DFT results

r2SCAN meta-GGA gives Sr2Pd4AuSn3 [P-4m2] an imaginary dielectric function ε_2 (interband only) at 0.5 eV of 70, an imaginary dielectric function ε_2 (interband only) at 0.75 eV of 45, an imaginary dielectric function ε_2 (interband only) at 1 eV of 28, an imaginary dielectric function ε_2 (interband only) at 1.25 eV of 20, an imaginary dielectric function ε_2 (interband only) at 1.5 eV of 14 and an imaginary dielectric function ε_2 (interband only) at 2 eV of 8.1.
r2SCAN meta-GGA predicts that platinum silver gold boride (Pt6AgAuB2) [P6/mmm] has an imaginary dielectric function ε_2 (interband only) at 0.5 eV of 33, an imaginary dielectric function ε_2 (interband only) at 0.75 eV of 33, an imaginary dielectric function ε_2 (interband only) at 1 eV of 37, an imaginary dielectric function ε_2 (interband only) at 1.25 eV of 46, an imaginary dielectric function ε_2 (interband only) at 1.5 eV of 26 and an imaginary dielectric function ε_2 (interband only) at 2 eV of 14.
r2SCAN meta-GGA gives Cu4Te2SeS [I-42m] an imaginary dielectric function ε_2 (interband only) at 0.5 eV of 49, an imaginary dielectric function ε_2 (interband only) at 0.75 eV of 52, an imaginary dielectric function ε_2 (interband only) at 1 eV of 16, an imaginary dielectric function ε_2 (interband only) at 1.25 eV of 6.6, an imaginary dielectric function ε_2 (interband only) at 1.5 eV of 3.6 and an imaginary dielectric function ε_2 (interband only) at 2 eV of 1.3.
r²SCAN+rVV10 predicts that Pt3Bi4 intermetallic [C2/m] has an imaginary dielectric function ε_2 (interband only) at 0.5 eV of 76, an imaginary dielectric function ε_2 (interband only) at 0.75 eV of 71, an imaginary dielectric function ε_2 (interband only) at 1 eV of 61, an imaginary dielectric function ε_2 (interband only) at 1.25 eV of 43, an imaginary dielectric function ε_2 (interband only) at 1.5 eV of 31 and an imaginary dielectric function ε_2 (interband only) at 2 eV of 21.
r2SCAN meta-GGA gives PdPt2Ga6 intermetallic [P-3m1] an imaginary dielectric function ε_2 (interband only) at 0.5 eV of 51, an imaginary dielectric function ε_2 (interband only) at 0.75 eV of 25, an imaginary dielectric function ε_2 (interband only) at 1 eV of 21, an imaginary dielectric function ε_2 (interband only) at 1.25 eV of 16, an imaginary dielectric function ε_2 (interband only) at 1.5 eV of 8.5 and an imaginary dielectric function ε_2 (interband only) at 2 eV of 5.4.
r2SCAN meta-GGA gives CaMg2Pt intermetallic [Cmcm] an imaginary dielectric function ε_2 (interband only) at 3 eV of 5.7 and an imaginary dielectric function ε_2 (interband only) at 5 eV of 3.0.
r²SCAN+rVV10 predicts that lanthanum tin telluride (La5SnTe4) [I4/m] has an imaginary dielectric function ε_2 (interband only) at 3 eV of 4.9 and an imaginary dielectric function ε_2 (interband only) at 5 eV of 8.1.
r2SCAN meta-GGA gives tungsten iron phosphide (WFeP8) [P-31c] an imaginary dielectric function ε_2 (interband only) at 3 eV of 20 and an imaginary dielectric function ε_2 (interband only) at 5 eV of 23.